Calculated properties

## Ba$_2$CdAs$_2$ (space group No. 36)
HSE06 with spin-orbit coupling results
excess of the least direct gap over the band gap by HSE06 with spin-orbit coupling: 0.00 eV
narrowing of HSE06's band gap by spin-orbit coupling: 0.05 eV

## CuGe$_{12}$Si$_{16}$P$_3$ (space group No. 1)
HSE06 with spin-orbit coupling results
excess of the least direct gap over the band gap by HSE06 with spin-orbit coupling: 0.21 eV
narrowing of HSE06's band gap by spin-orbit coupling: 0.02 eV

## Tl$_2$Ni$_3$S$_4$ (space group No. 69)
HSE06 with spin-orbit coupling results
excess of the least direct gap over the band gap by HSE06 with spin-orbit coupling: 0.19 eV
narrowing of HSE06's band gap by spin-orbit coupling: 0.06 eV

## altaite (lead(II) telluride)
HSE06 with spin-orbit coupling results
excess of the least direct gap over the band gap by HSE06 with spin-orbit coupling: 0.00 eV
narrowing of HSE06's band gap by spin-orbit coupling: 0.96 eV

## Si$_2$Se (space group No. 63)
HSE06 with spin-orbit coupling results
excess of the least direct gap over the band gap by HSE06 with spin-orbit coupling: 0.00 eV
narrowing of HSE06's band gap by spin-orbit coupling: 0.01 eV

## CdZnSi2P4 (space group I-4)
HSE06 with spin-orbit coupling results
excess of the least direct gap over the band gap by HSE06 with spin-orbit coupling: 0.00 eV
narrowing of HSE06's band gap by spin-orbit coupling: 0.01 eV

## Pb$_2$Se$_5$ (space group No. 1)
HSE06 with spin-orbit coupling results
excess of the least direct gap over the band gap by HSE06 with spin-orbit coupling: 0.23 eV
narrowing of HSE06's band gap by spin-orbit coupling: 0.11 eV

## ScInS$_3$ (space group No. 36)
HSE06 with spin-orbit coupling results
excess of the least direct gap over the band gap by HSE06 with spin-orbit coupling: 0.11 eV
narrowing of HSE06's band gap by spin-orbit coupling: 0.00 eV

## Ba$_2$Sn(AsO$_4$)$_2$ (space group No. 166)
HSE06 with spin-orbit coupling results
excess of the least direct gap over the band gap by HSE06 with spin-orbit coupling: 0.20 eV
narrowing of HSE06's band gap by spin-orbit coupling: 0.04 eV

## Bi$_2$TeS$_5$ (space group No. 55)
HSE06 with spin-orbit coupling results
excess of the least direct gap over the band gap by HSE06 with spin-orbit coupling: 0.50 eV
narrowing of HSE06's band gap by spin-orbit coupling: 0.17 eV

## Rb$_3$GaSb$_2$ (space group No. 72)
HSE06 with spin-orbit coupling results
excess of the least direct gap over the band gap by HSE06 with spin-orbit coupling: 0.01 eV
narrowing of HSE06's band gap by spin-orbit coupling: 0.11 eV

## K$_3$InAs$_2$ (space group No. 72)
HSE06 with spin-orbit coupling results
excess of the least direct gap over the band gap by HSE06 with spin-orbit coupling: 0.00 eV
narrowing of HSE06's band gap by spin-orbit coupling: 0.06 eV

## rock-salt lead(II) selenide
HSE06 with spin-orbit coupling results
excess of the least direct gap over the band gap by HSE06 with spin-orbit coupling: 0.00 eV
narrowing of HSE06's band gap by spin-orbit coupling: 0.57 eV

## GaAlSb$_2$ (space group No. 115)
HSE06 with spin-orbit coupling results
excess of the least direct gap over the band gap by HSE06 with spin-orbit coupling: 0.17 eV
narrowing of HSE06's band gap by spin-orbit coupling: 0.23 eV

## Bi$_2$AsS$_2$ (space group No. 12)
HSE06 with spin-orbit coupling results
excess of the least direct gap over the band gap by HSE06 with spin-orbit coupling: 0.00 eV
narrowing of HSE06's band gap by spin-orbit coupling: 0.56 eV

## CsAg2BiS3 (space group P21/c)
HSE06 with spin-orbit coupling results
excess of the least direct gap over the band gap by HSE06 with spin-orbit coupling: 0.09 eV
narrowing of HSE06's band gap by spin-orbit coupling: 0.50 eV

## Tl3TaTe4 (space group I-43m)
HSE06 with spin-orbit coupling results
excess of the least direct gap over the band gap by HSE06 with spin-orbit coupling: 0.16 eV
narrowing of HSE06's band gap by spin-orbit coupling: 0.32 eV

## stannite copper zinc tin sulfide
HSE06 with spin-orbit coupling results
excess of the least direct gap over the band gap by HSE06 with spin-orbit coupling: 0.00 eV
narrowing of HSE06's band gap by spin-orbit coupling: 0.01 eV

## orthorhombic indium vanadate
HSE06 with spin-orbit coupling results
excess of the least direct gap over the band gap by HSE06 with spin-orbit coupling: 0.00 eV
narrowing of HSE06's band gap by spin-orbit coupling: 0.00 eV

## pyrite-type platinum diarsenide
HSE06 with spin-orbit coupling results
excess of the least direct gap over the band gap by HSE06 with spin-orbit coupling: 0.72 eV
narrowing of HSE06's band gap by spin-orbit coupling: -0.02 eV

## CsSbO$_2$ (space group No. 15)
HSE06 with spin-orbit coupling results
excess of the least direct gap over the band gap by HSE06 with spin-orbit coupling: 0.02 eV
narrowing of HSE06's band gap by spin-orbit coupling: 0.00 eV

## Ag2SiS3 (space group P21/c)
HSE06 with spin-orbit coupling results
excess of the least direct gap over the band gap by HSE06 with spin-orbit coupling: 0.20 eV
narrowing of HSE06's band gap by spin-orbit coupling: 0.01 eV

## Ag3AsSe4 (space group I-42m)
HSE06 with spin-orbit coupling results
excess of the least direct gap over the band gap by HSE06 with spin-orbit coupling: 0.00 eV
narrowing of HSE06's band gap by spin-orbit coupling: 0.09 eV

## BiTeSe (space group No. 12)
HSE06 with spin-orbit coupling results
excess of the least direct gap over the band gap by HSE06 with spin-orbit coupling: 0.05 eV
narrowing of HSE06's band gap by spin-orbit coupling: 0.37 eV